{"formula": "LaInSi2", "sg": "#164", "case": "biaxial ε_∥ = -1.5%, (11-20) plane", "xc": "r2SCAN meta-GGA", "remark": "without LO-TO splitting", "maximum zone-center phonon frequency (no LO-TO splitting) [cm⁻¹]": 317}
{"formula": "CoPt3", "sg": "#12", "xc": "r2SCAN meta-GGA", "remark": "without LO-TO splitting", "maximum zone-center phonon frequency (no LO-TO splitting) [cm⁻¹]": 211}
{"formula": "MnAs2", "sg": "#58", "xc": "PET-OMat-S (machine-learned potential)", "remark": "without LO-TO splitting", "maximum zone-center phonon frequency (no LO-TO splitting) [cm⁻¹]": 330}
{"formula": "Ta2O5", "sg": "#43", "case": "lattice parameters set to V2O5 values", "xc": "r2SCAN meta-GGA", "remark": "without LO-TO splitting", "maximum zone-center phonon frequency (no LO-TO splitting) [cm⁻¹]": 908}
{"formula": "SrCaSc4O8", "sg": "F-43m", "case": "+0.75% biaxial strain in the (110) plane", "xc": "rigid-ion Morse (force field)", "remark": "without LO-TO splitting", "maximum zone-center phonon frequency (no LO-TO splitting) [cm⁻¹]": 785}
{"formula": "Sc3InN4", "sg": "#139", "case": "under 3 GPa pressure", "xc": "r2SCAN meta-GGA", "remark": "without LO-TO splitting", "maximum zone-center phonon frequency (no LO-TO splitting) [cm⁻¹]": 540}
{"formula": "SnPtS2Se2", "sg": "P3m1", "xc": "rVV10", "remark": "without LO-TO splitting", "maximum zone-center phonon frequency (no LO-TO splitting) [cm⁻¹]": 301}
{"formula": "YCoH6", "sg": "#166", "xc": "rVV10", "remark": "without LO-TO splitting", "maximum zone-center phonon frequency (no LO-TO splitting) [cm⁻¹]": 1962}